Calculated properties

Ni<sub>15</sub>Sc<sub>6</sub>Si<sub>7</sub> [R-3m, No. 166] | r2SCAN | heat of formation -0.74 eV/atom
In4Se5S [I-4m2], interstitial Cu | r2SCAN | ΔV<sub>rel</sub>(Cu_i) -1.0 Å³ | Δμ<sub>tot</sub> of the cell upon incorporation of a single Cu atom 0.00 μB
GaKBr<sub>4</sub> [R3c, No. 161], (11-20) face | r²SCAN+rVV10 | electron affinity χ from a semilocal functional 3.34 eV | semilocal ionisation potential IP = E<sub>vac</sub> − E<sub>V</sub> 7.51 eV
YCoAl [Pnma], (101) surface | RPBE | nitrogen adsorption energy calculated with the RPBE functional -1.30 eV
CdMgPb<sub>2</sub>Te<sub>2</sub>O<sub>12</sub> [P-3, No. 147] | r²SCAN+rVV10 | ρ<sub>calc</sub> 7.32 g/cm^3 | decomposition energy ΔE<sub>d</sub> (compound minus competing phases) 41 meV/atom | E<sub>coh</sub> 4.04 eV/atom
Ba<sub>3</sub>SnP<sub>8</sub>F<sub>48</sub> [Amm2, No. 38] | HSE06+D3 | heat of formation -2.96 eV/atom
Sr6Nb2O11 [P1] | HSE06 | calculated energy gap 4.06 eV
columbite-type MgV2O6 [Pbcn], (010) surface, slab: large | the study of adsorption in HSE06+D4 (starting from r²SCAN's structures) | HSE06-D4 adsorption energy of OH 1.87 eV